Computed values

When PbGeSi6C6Sn2 (space group Pm, monoclinic) is calculated with LDA (remark: doubtful: it includes the strain energy of another functional's geometry), the mixing enthalpy with respect to Pm GeSi3C3Sn and Pm PbSi3C3Sn is 9.882 meV/atom.